Calculated properties

* the gas-phase reaction SnF4(NH2Me) → SnF4 + MeNH2: ωB97M(2)//PBE0-D3(BJ) (remark: not checked against measurements) bond dissociation enthalpy at 298 K 130.8 kJ mol⁻¹
* the gas-phase reaction SbH2(OtBu) → SbH + tBuOH: r2SCAN-D4//PBE0-D3(BJ) (remark: not checked against measurements) enthalpy of reaction at 298 K 87.2 kJ mol⁻¹
* surface reaction CH3NH2_ads → CH3NH_ads + H_ads on single-crystal Ru(10-11): harmonic transition-state theory on rev-vdW-DF2 (remark: this method missed its lab check on barriers) log10 k_fwd (s⁻¹) at 200 °C 5.0, log10 k_fwd (s⁻¹) at 300 °C 6.3, log10 k_fwd (s⁻¹) at 400 °C 7.2, log10 k_b (s⁻¹ per site, unit coverages) at 300 °C 1.7, log10 of the reactive sticking probability at 300 °C 0.0
* gas-phase DEA reaction FeH(CO) + e⁻ → Fe(CO)⁻ + H: PBE0-D3(BJ)//ωB97X-D3(BJ) (remark: not checked against measurements) reaction threshold energy from thermochemistry at 0 K 2.21 eV
* wurtzite-structure ZnO with 16.7% of its cation sites occupied by Mg, (0001) film at +2% biaxial strain, one quasi-random Zn40Mg8O48 cell: PBEsol (remark: not checked against measurements) electromechanical coupling factor kt² 15.3 %
* gaseous VCl2⁻, quintet, anion of: vanadium dichloride: r2SCAN-D4//ωB97X-D3(BJ) triplet–quintet electronic energy gap, E(triplet) − E(quintet) 0.55 eV
* anosovite-type tantalum(V) nitride, B interstitial, with the pure elements as reservoirs: r2SCAN with HSE06 band edges (remark: a lower state may be missing; not checked against measurements) formation energy with the Fermi level at midgap -1.73 eV, favoured charge state with the Fermi energy at the middle of the band gap 3 e
* MoOF3(OH)(H2O)⁻ (aq), distorted octahedral, doublet: ωB97M-V/SMD//B3LYP-D4 with no outer waters spin population at the Mo center 0.94
* the gas-phase ion-pair formation e⁻ + PF2Br → PF2⁺ + Br⁻ + e⁻: ωB97M-V//ωB97X-D3(BJ) (remark: not checked against measurements) reaction threshold energy from thermochemistry at 0 K 8.45 eV
* the gas-phase reaction MoOCl4 + Si(OH)(CH3)(OSiH3)2 → MoO(OSi(CH3)(OSiH3)2)Cl3 + HCl, second reactant: a molecular model of a silanol beside a methyl; surface modeled: a low-k organosilicate: ωB97M-V//ωB97X-D3(BJ) Eckart tunneling coefficient of the highest-lying transition state at 100 °C 1, Eckart tunneling coefficient of the highest-lying transition state at 200 °C 1, Eckart tunneling coefficient of the highest-lying transition state at 300 °C 1, Eckart tunneling coefficient of the highest-lying transition state at 400 °C 1
* monoclinic hafnium dioxide (space group #14), K interstitial: DD-RSH-CAM shortest K–O bond length, q = +1 2.21 Å, shortest K–O bond length, q = 0 2.24 Å
* 0.50 ML O/W(110) in the (2×1) phase (3-fold hollow sites), reaction aniline → C6H6N* + H* (by C-H scission, on the surface's metal atoms), 1.13 nm² cell, gas at 10 Pa: transition-state theory on optB88-vdW//r2SCAN+rVV10 (remark: r2SCAN+rVV10 missed its lab check on sticking probabilities; assumes that the H is carried off) common logarithm of the net per-site reaction rate in s⁻¹ at 150 °C, competition from other reactions ignored 0.5, common logarithm of the net per-site reaction rate in s⁻¹ at 250 °C, competition from other reactions ignored 0.6, common logarithm of the net per-site reaction rate in s⁻¹ at 350 °C, competition from other reactions ignored 0.4, common logarithm of the net per-site reaction rate in s⁻¹ at 450 °C, competition from other reactions ignored 0.2
* the gas-phase dissociation InBr3⁺ → InBr2⁺ + Br: ωB97M-V//ωB97X-D3(BJ) (remark: not checked against measurements) ΔE of dissociation at 0 K 0.71 eV
* Ga-Zn-O in the amorphous phase (Ga:Zn at. ratio 1:5), O atom (neighbours Ga at 1.84 Å (which has 3 O), Zn at 1.92 Å (3 O), Zn at 1.94 Å (4 O); 2.8 Å from the defect) at an O vacancy (charge +1; the missing O was bonded to 1 Ga and 3 Zn; nearest metals Ga at 1.8 Å, Zn at 2.3 Å, Zn at 2.3 Å, Zn at 2.4 Å and Zn at 3.5 Å): HSE06 on r2SCAN geometries (remark: a learned potential made the glass; this form is never the stable one in HSE06) local s spin magnetization inside the PAW sphere 0.006 electrons, spin-up minus spin-down p occupancy of the atom's PAW sphere 0.099 electrons
* amorphous In-Ga-Zn oxide (In:Ga:Zn = 1:2:1), O atom (bonded to 2 In and 1 Ga; 2.42 Å from the defect) at an O vacancy holding one H (charge +1; as H on metal; the missing O was bonded to 1 In and 2 Ga; nearest metals Ga at 1.9 Å, In at 2.0 Å, Ga at 2.9 Å, In at 3.1 Å and Zn at 3.3 Å): HSE06 on r2SCAN geometries (remark: such values missed their lab check; a learned potential made the glass; includes a lasting rearrangement of the glass) NQCC C_Q for ¹⁷O -4.22 MHz
* 4H-SiC (P63mc) with Ge on 1.56% of the Si sites (7.6×10²⁰ cm⁻³), periodic array of neutral dopants, site beside 4 C (hexagonal), at the undoped r2SCAN lattice, site symmetry 3m, no spin-orbit coupling: r2SCAN (remark: not checked against measurements; another form is close in energy, and other methods may prefer it) number of free carriers each dopant contributes to the host bands 0.00
* NiWP2 (space group #194), r2SCAN structure: LAK average Fermi velocity 5.18 ×10⁵ m/s
* gaseous Al(NMe3), name: (trimethylamine)aluminium: B2GP-PLYP-D3(BJ)//ωB97X-D3(BJ) (remark: not checked against measurements) vertical ionization energy 4.59 eV, adiabatic ionization potential 4.54 eV
* wurtzite-structure AlN with 8.33% of its cation sites occupied by Yb, stress-free, one quasi-random Al44Yb4N48 cell, uniform polarization reversal through the layered hexagonal structure: r2SCAN+rVV10 (remark: not checked against measurements) ferroelectric switching energy barrier 208.3 meV per formula unit, E_reversed − E_initial (dopants fixed in place) 0.4 meV per formula unit, P_s along c (ΔP/2) 127.7 μC/cm²
* CO2* → CO* + O* on Al/Co-terminated CoAl(110): optB88-vdW//rev-vdW-DF2 (remark: the same calculation in rev-vdW-DF2 missed its lab check) activation energy (E_a) relative to the adsorbed reactant state 0.22 eV, transition-state energy relative to the gas-phase reactant -0.70 eV
* CCHCHCHC* dissociation to CHCHC* + CHC* on Mo3Si(110)-Si: RPBE//rev-vdW-DF2 activation energy (E_a) relative to the adsorbed reactant state 1.43 eV
* bare α-quartz SiO2(0001), closed by siloxane bridges, etch step (*O)4Si + HF(g) + HF(g) → (*O)3SiF + *OH + HF(g) (HF breaking the Si-O back bond, with a second HF as the proton's relay), 1.44 nm² cell: r2SCAN+rVV10 ΔE_ZPE, adsorbed reactant to TS -0.03 eV, zero-point correction to the barrier measured from the separated reactants 0.11 eV, ΔZPE for co-adsorption of both molecules prior to reaction 0.15 eV, zero-point vibrational energy (ZPVE) correction to the reaction energy, with reactants and products at infinite separation 0.09 eV
* alpha-calcium digermanide, r2SCAN structure: r2SCAN + Boltzmann transport with a constant relaxation time (remark: this method missed its lab check on Hall coefficients for a constant mean free path; the mean Hall coefficient's sign depends on the scattering that is assumed) weak-field ordinary Hall coefficient at 295 K with the magnetic field along the a axis 50.9 ×10⁻¹⁰ m³/C, normal Hall coefficient at 295 K in a weak magnetic field parallel to c (negative for n-type conduction) 5.83 ×10⁻¹⁰ m³/C, ordinary ⟨R_H⟩ (295 K, B → 0, orientation average) 35.9 ×10⁻¹⁰ m³/C
* ligand redistribution MoF6(g) + AlH(CH3)2(g) → MoHF5(g) + Al(CH3)2F(g): r2SCAN-D4//ωB97X-D3(BJ) (remark: not checked against measurements) singlet TS enthalpy at 298 K with respect to the isolated reactants (step 2 of 2) -104.8 kJ mol⁻¹